clean monoclinic HfO₂(1̄11) surface, Cl atom (in Cl3Ge; bonded to Ge) of reacted GeCl4 (split into Cl3Ge (on Hf and O) and Cl (on Hf)), surface concentration Γ = 0.76 nm⁻² by PBEsol ΔSCF on r2SCAN+rVV10 geometries (remark: not checked against measurements; other products may be lower) → core-level Cl 2p3/2 binding-energy shift (relative to Cl bonded to Ge in gaseous GeCl4) -0.92 eV
AlN(10-10), with one NH2 on each top Al and one H on each top N, Cl atom (bonded to Si; accepting an H bond from N; one of 2 alike) of intact adsorbed SiH2Cl2, coverage 1.08 per nm² by HSE06 ΔSCF on r2SCAN+rVV10 geometries (remark: not checked against measurements; partly dissociated, with a bond stretched by over 18%) → core-level Cl 2p3/2 binding-energy shift (relative to Cl bonded to Si in gaseous SiH2Cl2) -4.81 eV
bare Co(0001) surface, Cl atom (in Cl2Ti; bonded to Ti, and to Co of the surface; one of 2 alike) of the adsorbed product of the step TiCl3* → TiCl2* + Cl* (earlier: TiCl4 dissociates at its bond to Cl), surface concentration Γ = 1.19 nm⁻² by r2SCAN ΔSCF on r2SCAN+rVV10 geometries (remark: not checked against measurements; the product may have lower forms) → core-level Cl 2p3/2 binding-energy shift (relative to Cl bonded to Ti in gaseous TiCl4, after adding the adsorbate-free surface's work function) -2.51 eV, initial-state part of the Cl 2p3/2 shift (relative to Cl bonded to Ti in gaseous TiCl4, after adding the adsorbate-free surface's work function) -0.19 eV, final-state (screening) part of the Cl 2p3/2 shift (relative to Cl bonded to Ti in gaseous TiCl4, after adding the adsorbate-free surface's work function) -2.32 eV
hydroxyl-covered (0001) face of alpha-Al₂O₃ bearing 15.3 bridged OH groups per square nanometre, Cl atom (in CH3AlClO3; bonded to Al; accepting an H bond from O) of the adsorbed product of the step O-AlMeCl* + O3 → O-AlCl(OOOMe)* (earlier: AlMe2Cl monomer binds at O-H and loses Me as CH4), surface concentration Γ = 0.73 nm⁻² by r2SCAN ΔSCF on r2SCAN+rVV10 geometries (remark: not checked against measurements; the product may have lower forms) → core-level Cl 2p3/2 binding-energy shift (relative to Cl bonded to Al in gaseous AlMe2Cl) -2.92 eV, initial-state part of the Cl 2p3/2 shift (relative to Cl bonded to Al in gaseous AlMe2Cl) -1.85 eV, final-state (screening) part of the Cl 2p3/2 shift (relative to Cl bonded to Al in gaseous AlMe2Cl) -1.07 eV